Relaxed structures from a DFT study of GeTe (R3m); polar rhombohedral structure, in compression along [10-10]

They can include metastable forms, forms that only their symmetry keeps from distorting, and reference structures, such as a clean host or a free molecule. Many lattices were held, and may come from another functional.

The crystal (GeTe), relaxed in r2SCAN with its compressive strain held at 0.8% and its other strains free:
{"group": "Cm", "cell": {"a": 7.199, "b": 4.196, "c": 4.394, "beta": 122.82}, "sites": [["Ge", "2a", 0.2683, 0.5, 0.3037], ["Te", "2a", 0.2317, 0, 0.6963]]}

The crystal (GeTe), relaxed in r2SCAN with its compressive strain held at 2% and its other strains free:
{"group": "Cm", "cell": {"a": 7.112, "b": 4.213, "c": 4.375, "beta": 121.91}, "sites": [["Ge", "2a", 0.2693, 0.5, 0.304], ["Te", "2a", 0.2307, 0, 0.696]]}

The crystal (GeTe), relaxed in r2SCAN with its compressive strain held at 4% and its other strains free:
{"group": "Cm", "cell": {"a": 6.967, "b": 4.236, "c": 4.364, "beta": 120.44}, "sites": [["Ge", "2a", 0.2702, 0.5, 0.3058], ["Te", "2a", 0.2298, 0, 0.6942]]}

The crystal (GeTe), relaxed in r2SCAN with its compressive strain held at 6% and its other strains free:
{"group": "Cm", "cell": {"a": 6.821, "b": 4.261, "c": 4.363, "beta": 118.85}, "sites": [["Ge", "2a", 0.2711, 0.5, 0.3082], ["Te", "2a", 0.2289, 0, 0.6918]]}

The crystal (GeTe), relaxed in r2SCAN with its compressive strain held at 8% and its other strains free:
{"group": "Cm", "cell": {"a": 6.676, "b": 4.285, "c": 4.392, "beta": 116.93}, "sites": [["Ge", "2a", 0.2724, 0.5, 0.3125], ["Te", "2a", 0.2276, 0, 0.6875]]}

The crystal (GeTe), relaxed in r2SCAN with its compressive strain held at 10% and its other strains free:
{"group": "Cm", "cell": {"a": 6.531, "b": 4.301, "c": 4.458, "beta": 114.57}, "sites": [["Ge", "2a", 0.2748, 0.5, 0.3182], ["Te", "2a", 0.2252, 0, 0.6818]]}

The crystal (GeTe), relaxed in r2SCAN with its compressive strain held at 12% and its other strains free:
{"group": "Cm", "cell": {"a": 6.386, "b": 4.295, "c": 4.574, "beta": 111.59}, "sites": [["Ge", "2a", 0.2784, 0.5, 0.325], ["Te", "2a", 0.2216, 0, 0.675]]}

The crystal (GeTe), relaxed in r2SCAN with its compressive strain held at 14% and its other strains free:
{"group": "Cm", "cell": {"a": 6.241, "b": 4.316, "c": 4.617, "beta": 108.82}, "sites": [["Ge", "2a", 0.2186, 0, 0.671], ["Te", "2a", 0.2814, 0.5, 0.329]]}

The crystal (GeTe), relaxed in r2SCAN with its compressive strain held at 16% and its other strains free:
{"group": "Cm", "cell": {"a": 6.096, "b": 4.355, "c": 4.62, "beta": 105.99}, "sites": [["Ge", "2a", 0.2157, 0, 0.6684], ["Te", "2a", 0.2843, 0.5, 0.3316]]}

The crystal (GeTe), relaxed in r2SCAN with its compressive strain held at 18% and its other strains free:
{"group": "Cm", "cell": {"a": 5.951, "b": 4.419, "c": 4.593, "beta": 103.35}, "sites": [["Ge", "2a", 0.2139, 0, 0.6665], ["Te", "2a", 0.2861, 0.5, 0.3335]]}

The crystal (GeTe), relaxed in r2SCAN with its compressive strain held at 20% and its other strains free:
{"group": "Cm", "cell": {"a": 5.805, "b": 4.532, "c": 4.532, "beta": 102.55}, "sites": [["Ge", "2a", 0.2176, 0, 0.6652], ["Te", "2a", 0.2824, 0.5, 0.3348]]}

The crystal (GeTe), relaxed in r2SCAN with its compressive strain held at 19% and its other strains free:
{"group": "Cm", "cell": {"a": 5.878, "b": 4.48, "c": 4.555, "beta": 103.53}, "sites": [["Ge", "2a", 0.2172, 0, 0.6663], ["Te", "2a", 0.2828, 0.5, 0.3337]]}

The crystal (GeTe), relaxed in r2SCAN with its compressive strain held at 21% and its other strains free:
{"group": "Cm", "cell": {"a": 5.733, "b": 4.591, "c": 4.501, "beta": 102.2}, "sites": [["Ge", "2a", 0.2197, 0, 0.6645], ["Te", "2a", 0.2803, 0.5, 0.3355]]}

The crystal (GeTe), relaxed in r2SCAN with its compressive strain held at 24% and its other strains free:
{"group": "Cm", "cell": {"a": 5.515, "b": 4.925, "c": 4.283, "beta": 104.09}, "sites": [["Ge", "2a", 0.2389, 0, 0.6598], ["Te", "2a", 0.2611, 0.5, 0.3402]]}

The crystal (GeTe), relaxed in r2SCAN with its compressive strain held at 23% and its other strains free:
{"group": "Cm", "cell": {"a": 5.588, "b": 4.755, "c": 4.405, "beta": 102.19}, "sites": [["Ge", "2a", 0.2273, 0, 0.6623], ["Te", "2a", 0.2727, 0.5, 0.3377]]}

The crystal (GeTe), relaxed in r2SCAN with its compressive strain held at 22.5% and its other strains free:
{"group": "Cm", "cell": {"a": 5.624, "b": 4.705, "c": 4.435, "beta": 102.18}, "sites": [["Ge", "2a", 0.2249, 0, 0.6632], ["Te", "2a", 0.2751, 0.5, 0.3368]]}

The crystal (GeTe), relaxed in r2SCAN with its compressive strain held at 22% and its other strains free:
{"group": "Cm", "cell": {"a": 5.66, "b": 4.658, "c": 4.464, "beta": 101.96}, "sites": [["Ge", "2a", 0.2224, 0, 0.6637], ["Te", "2a", 0.2776, 0.5, 0.3363]]}

The crystal (GeTe), relaxed in r2SCAN with its compressive strain held at 21.67% and its other strains free:
{"group": "Cm", "cell": {"a": 5.684, "b": 4.632, "c": 4.486, "beta": 101.86}, "sites": [["Ge", "2a", 0.2209, 0, 0.6637], ["Te", "2a", 0.2791, 0.5, 0.3363]]}

The crystal (GeTe), relaxed in PBEsol with its compressive strain held at 0.8% and its other strains free:
{"group": "Cm", "cell": {"a": 7.155, "b": 4.172, "c": 4.218, "beta": 124.18}, "sites": [["Ge", "2a", 0.2611, 0.5, 0.2828], ["Te", "2a", 0.2389, 0, 0.7172]]}

The crystal (GeTe), relaxed in PBEsol with its compressive strain held at 2% and its other strains free:
{"group": "Cm", "cell": {"a": 7.069, "b": 4.184, "c": 4.2, "beta": 123.41}, "sites": [["Ge", "2a", 0.2619, 0.5, 0.2834], ["Te", "2a", 0.2381, 0, 0.7166]]}

The crystal (GeTe), relaxed in PBEsol with its compressive strain held at 4% and its other strains free:
{"group": "Cm", "cell": {"a": 6.924, "b": 4.205, "c": 4.173, "beta": 122.11}, "sites": [["Ge", "2a", 0.2627, 0.5, 0.2841], ["Te", "2a", 0.2373, 0, 0.7159]]}

The crystal (GeTe), relaxed in PBEsol with its compressive strain held at 6% and its other strains free:
{"group": "Cm", "cell": {"a": 6.78, "b": 4.231, "c": 4.149, "beta": 120.75}, "sites": [["Ge", "2a", 0.2629, 0.5, 0.2853], ["Te", "2a", 0.2371, 0, 0.7147]]}

The crystal (GeTe), relaxed in PBEsol with its compressive strain held at 8% and its other strains free:
{"group": "Cm", "cell": {"a": 6.636, "b": 4.263, "c": 4.129, "beta": 119.28}, "sites": [["Ge", "2a", 0.2628, 0.5, 0.2874], ["Te", "2a", 0.2372, 0, 0.7126]]}

The crystal (GeTe), relaxed in PBEsol with its compressive strain held at 10% and its other strains free:
{"group": "Cm", "cell": {"a": 6.492, "b": 4.296, "c": 4.107, "beta": 117.74}, "sites": [["Ge", "2a", 0.2624, 0.5, 0.288], ["Te", "2a", 0.2376, 0, 0.712]]}

The crystal (GeTe), relaxed in PBEsol with its compressive strain held at 12% and its other strains free:
{"group": "Cm", "cell": {"a": 6.347, "b": 4.339, "c": 4.073, "beta": 116.04}, "sites": [["Ge", "2a", 0.2624, 0.5, 0.2885], ["Te", "2a", 0.2376, 0, 0.7115]]}

The crystal (GeTe), relaxed in PBEsol with its compressive strain held at 14% and its other strains free:
{"group": "Cm", "cell": {"a": 6.203, "b": 4.399, "c": 4.018, "beta": 114.24}, "sites": [["Ge", "2a", 0.2622, 0.5, 0.2886], ["Te", "2a", 0.2378, 0, 0.7114]]}

The crystal (GeTe), relaxed in PBEsol with its compressive strain held at 16% and its other strains free:
{"group": "Cm", "cell": {"a": 6.059, "b": 4.452, "c": 3.965, "beta": 112.41}, "sites": [["Ge", "2a", 0.2614, 0.5, 0.2874], ["Te", "2a", 0.2386, 0, 0.7126]]}

The crystal (GeTe), relaxed in PBEsol with its compressive strain held at 13% and its other strains free:
{"group": "Cm", "cell": {"a": 6.275, "b": 4.369, "c": 4.045, "beta": 115.16}, "sites": [["Ge", "2a", 0.2622, 0.5, 0.2885], ["Te", "2a", 0.2378, 0, 0.7115]]}

The crystal (GeTe), relaxed in PBEsol with its compressive strain held at 18% and its other strains free:
{"group": "Cm", "cell": {"a": 5.915, "b": 4.514, "c": 3.9, "beta": 110.63}, "sites": [["Ge", "2a", 0.2604, 0.5, 0.2853], ["Te", "2a", 0.2396, 0, 0.7147]]}

The crystal (GeTe), relaxed in PBEsol with its compressive strain held at 20% and its other strains free:
{"group": "Cm", "cell": {"a": 5.77, "b": 4.57, "c": 3.853, "beta": 108.93}, "sites": [["Ge", "2a", 0.2412, 0, 0.7163], ["Te", "2a", 0.2588, 0.5, 0.2837]]}

The crystal (GeTe), relaxed in PBEsol with its compressive strain held at 24% and its other strains free:
{"group": "Cm", "cell": {"a": 5.482, "b": 4.928, "c": 3.886, "beta": 106.37}, "sites": [["Ge", "2a", 0.2531, 0, 0.6793], ["Te", "2a", 0.2469, 0.5, 0.3207]]}

The crystal (GeTe), relaxed in PBEsol with its compressive strain held at 23% and its other strains free:
{"group": "Cm", "cell": {"a": 5.554, "b": 4.726, "c": 3.827, "beta": 106.34}, "sites": [["Ge", "2a", 0.2448, 0, 0.7038], ["Te", "2a", 0.2552, 0.5, 0.2962]]}

The crystal (GeTe), relaxed in PBEsol with its compressive strain held at 21.47% and its other strains free:
{"group": "Cm", "cell": {"a": 5.664, "b": 4.635, "c": 3.832, "beta": 107.6}, "sites": [["Ge", "2a", 0.2426, 0, 0.7121], ["Te", "2a", 0.2574, 0.5, 0.2879]]}

The crystal (GeTe), relaxed in PBEsol with its compressive strain held at 22% and its other strains free:
{"group": "Cm", "cell": {"a": 5.626, "b": 4.66, "c": 3.829, "beta": 107.2}, "sites": [["Ge", "2a", 0.2432, 0, 0.7099], ["Te", "2a", 0.2568, 0.5, 0.2901]]}

The crystal (GeTe), relaxed in RPBE with its compressive strain held at 0.8% and its other strains free:
{"group": "Cm", "cell": {"a": 7.321, "b": 4.269, "c": 4.5, "beta": 122.56}, "sites": [["Ge", "2a", 0.269, 0.5, 0.3065], ["Te", "2a", 0.231, 0, 0.6935]]}

The crystal (GeTe), relaxed in RPBE with its compressive strain held at 2% and its other strains free:
{"group": "Cm", "cell": {"a": 7.232, "b": 4.283, "c": 4.485, "beta": 121.67}, "sites": [["Ge", "2a", 0.27, 0.5, 0.3069], ["Te", "2a", 0.23, 0, 0.6931]]}

The crystal (GeTe), relaxed in RPBE with its compressive strain held at 4% and its other strains free:
{"group": "Cm", "cell": {"a": 7.084, "b": 4.305, "c": 4.477, "beta": 120.15}, "sites": [["Ge", "2a", 0.271, 0.5, 0.3086], ["Te", "2a", 0.229, 0, 0.6914]]}

The crystal (GeTe), relaxed in RPBE with its compressive strain held at 6% and its other strains free:
{"group": "Cm", "cell": {"a": 6.937, "b": 4.326, "c": 4.499, "beta": 118.44}, "sites": [["Ge", "2a", 0.2721, 0.5, 0.312], ["Te", "2a", 0.2279, 0, 0.688]]}

The crystal (GeTe), relaxed in RPBE with its compressive strain held at 8.5% and its other strains free:
{"group": "Cm", "cell": {"a": 6.752, "b": 4.338, "c": 4.618, "beta": 115.49}, "sites": [["Ge", "2a", 0.2752, 0.5, 0.3206], ["Te", "2a", 0.2248, 0, 0.6794]]}

The crystal (GeTe), relaxed in RPBE with its compressive strain held at 8% and its other strains free:
{"group": "Cm", "cell": {"a": 6.789, "b": 4.343, "c": 4.562, "beta": 116.33}, "sites": [["Ge", "2a", 0.2739, 0.5, 0.3173], ["Te", "2a", 0.2261, 0, 0.6827]]}
